[DFT-r2SCAN] Sc2YAlN4 (Cm): ΔEf = -1.82 eV/atom
[DFT-r2SCAN] Ni5Pd (P4/mmm), spins ferromagnetic: volume = 11.3 Å3/atom
[HSE12s] Rh3Ni5 (I-4m2, no. 119) (remark: doubtful: the cell isn't fully relaxed): magnetic moment per atom = 1.03 μB/atom
[DFT-r2SCAN] MgB2O4 (magnesium metaborate) (I4/m, no. 87): C33 = 464.3 GPa, C44 = 35.17 GPa, Poisson's ratio (Voigt–Reuss–Hill average) = 0.135, vL (polycrystal) = 7.416 km s⁻¹, transverse elastic wave velocity in the polycrystal = 4.817 km s⁻¹, elastic Debye temperature θD = 745.5 K
[MACE-MPA-0 (machine-learned potential)] Hf4AuZnC2 (P-6m2): C44 = 54.13 GPa, Poisson's ratio (Voigt–Reuss–Hill average) = 0.272, vL (polycrystal) = 3.945 km s⁻¹, transverse elastic wave velocity in the polycrystal = 2.208 km s⁻¹, elastic Debye temperature θD = 287.9 K
[AM05] Al6C3N2 (R-3m, no. 166), +1% axial strain in the [1-100] direction: computed energy gap = 0.00 eV
[DFT-HSE06] Hf4TiC5 (R-3m, no. 166): computed energy gap = 0.00 eV
[DFT-r2SCAN] Cu3NbSe4 (I-42m): compression modulus = 71 GPa